Simulation summary

According to r2SCAN, an In atom (bonded to 6 O; to 7 O without the defect; 2.47 Å from the defect) at an O vacancy holding one H (charge +1; as H on metal; the missing O was bonded to 2 In, 1 Ga and 1 Zn; nearest metals Zn at 2.0 Å, In at 2.1 Å, Ga at 2.3 Å, In at 2.5 Å and Zn at 3.2 Å) in non-crystalline In–Ga–Zn oxide with [In]:[Ga]:[Zn] = 3:1:2 (remark: not checked against measurements; a learned potential made the glass; without the cell's charged background, about 0.2 eV higher per unit of positive charge; with the core hole its sign may differ) has an In 1s binding energy shift without final-state effects, relative to the In average in the defect-free film of 0.42 eV and an initial-state In 1s core-level shift (CLS) from the same atom's binding energy in the pristine structure of 0.29 eV.

According to ωB97X-D3(BJ), gaseous WO2Br⁺ (singlet, cation of: bromodioxotungsten) has a vibrational wavenumber in the harmonic approximation (mode 1 out of 6, lowest first) of 200 cm⁻¹, a vibrational wavenumber in the harmonic approximation (mode 2 out of 6, lowest first) of 202 cm⁻¹, a vibrational wavenumber in the harmonic approximation (mode 3 out of 6, lowest first) of 325 cm⁻¹, a vibrational wavenumber in the harmonic approximation (mode 4 out of 6, lowest first) of 398 cm⁻¹, a vibrational wavenumber in the harmonic approximation (mode 5 out of 6, lowest first) of 1074 cm⁻¹ and a vibrational wavenumber in the harmonic approximation (mode 6 out of 6, lowest first) of 1131 cm⁻¹.

At the r2SCAN+rVV10 level, polar orthorhombic (Pca21) ZrO2 with Ce on 12.5% of the cation sites ((111) film at +2% biaxial strain, one quasi-random Zr28Ce4O64 cell, single domain, axis 1 the long one and 3 along the polarization as counted from fluorite) (remark: not checked against measurements) shows a stiffness tensor element c11 of 278 GPa, a stiffness tensor element c22 of 359 GPa, a stiffness tensor element c33 of 358 GPa, a stiffness tensor element c23 of 119 GPa, a stiffness tensor element c13 of 83 GPa and a stiffness tensor element c12 of 104 GPa.

At the r2SCAN+rVV10 level, polar orthorhombic Hf0.5Zr0.5O2 with Ge substituting for 6.25% of the cations ((111) film, +1% biaxial strain, Hf15Zr15Ge2O64 SQS cell, homogeneous polarization switching with polar and spacer layers interchanged) (remark: not checked against measurements; another path to the same state is lower) shows a transition-state energy for polarization switching, relative to the initial polar state of 45.0 meV per formula unit.

According to HSE06 ΔSCF on r2SCAN geometries, the nearest metal to an H on metal at an O vacancy holding two H (charge +2) in non-crystalline In-Zn oxide of metal composition In:Zn = 1:3 (remark: not checked against measurements; a learned potential made the glass; without the cell's charged background, about 0.2 eV higher per unit of positive charge) has a Zn 2p XPS binding-energy shift from the element's average in the defect-free film (mean over 4 Zn-occupied sites) of 0.49 eV, a min. ΔBE(Zn 2p) (4 Zn sites, vs. mean Zn BE of the defect-free film) of 0.25 eV and a maximum ΔE_B(Zn 2p) over 4 Zn-occupied sites, referenced to the mean for Zn in the defect-free film of 0.93 eV.

At the r2SCAN level, B incorporated on the N sublattice (B_N) in CN4Si2 (Aea2, no. 41) (Wyckoff 8b site, 1-fold coordinated by C, mean neighbour distance 1.21 Å) shows a d_NN(B–C) at q = +2 of 1.57 Å, an off-centre displacement of the B atom at charge +2 of 1.26 Å, a d_NN(B–C) at q = +1 of 1.46 Å, an off-centre displacement of the B atom at charge +1 of 0.98 Å, a d_NN(B–C) at q = 0 of 1.39 Å and an off-centre displacement of the B atom at charge 0 of 0.10 Å.

At the r2SCAN+rVV10 level, one CO2 molecule in a-SiN:H with 20 at.% H (Si44N62H26 model) (most favorable site in one cell, center to nearest glass atom 2.11 Å before insertion, shortest contact after insertion 2.07 Å for O–H, no thermal motion) (remark: the glass is a bond-switching model; for the intact gas, which may also react with the glass) shows a 7th highest harmonic frequency from the guest-only partial Hessian of 150 cm⁻¹, a 8th highest harmonic frequency from the guest-only partial Hessian of 120 cm⁻¹ and a 9th highest harmonic frequency from the guest-only partial Hessian of 110 cm⁻¹.

At the transition-state theory on r2SCAN+rVV10 level, HfI4 adsorbed on a full inhibitor layer of 3-hexyne (bound by hexyne → C6H9* + ½ H2; 2.7 per nm²) on clean (111) surface of copper (A = 1.48 nm², P = 10 Pa) (remark: not checked against measurements; the inhibitors move aside, over an unknown barrier; with estimated vibrations) shows a log10 of the fractional coverage of physisorbed or chemisorbed intact molecules in equilibrium with the gas at 250 °C, not counting reactions of -1.7.

According to r2SCAN-D4//ωB97X-D3(BJ), the gas-phase electron-impact dissociative ionization YCl2 + e⁻ → Cl⁺ + YCl + 2e⁻ (remark: not checked against measurements) has a thermodynamic threshold energy at 0 K of 18.41 eV.

According to r2SCAN+rVV10, a C atom (bonded to 3 H and C; C-C 1.50 Å) of intact adsorbed AlMe2(OiPr) on amorphous SiO2 with 4.1 Si-CH3 groups/nm² (coverage = 0.69/nm2) (remark: one small patch, and a learned potential made the glass) has a carbon–hydrogen bond length of 1.09 Å and a vertical distance above the highest heavy atom of the adsorbate-free surface of -3.1 Å.

According to r2SCAN+rVV10, polar orthorhombic (Pca21) Hf0.5Zr0.5O2 with Bi on 12.5% of the cation sites and compensating vacancies on 3.12% of the O sites (stress-free, one quasi-random Hf14Zr14Bi4O62 cell, single domain, axis 1 the long one and 3 along the polarization as counted from fluorite) (remark: not checked against measurements) has a stiffness tensor element c44 of 80 GPa, a stiffness tensor element c55 of 48 GPa and a stiffness tensor element c66 of 99 GPa.

According to HSE06 on r2SCAN geometries, an O atom (bonded to 3 In and 1 Zn; 2.81 Å from the defect) at an O vacancy holding two H (charge +2; as one H on metal and a hydroxyl; the missing O was bonded to 2 In and 2 Zn; nearest metals Zn at 1.9 Å, In at 2.2 Å, In at 2.2 Å, Zn at 2.6 Å and Zn at 3.5 Å) in non-crystalline In–Ga–Zn oxide with [In]:[Ga]:[Zn] = 2:1:1 (remark: such values missed their lab check; a learned potential made the glass) has a ¹⁷O quadrupolar coupling constant C_Q of -1.20 MHz.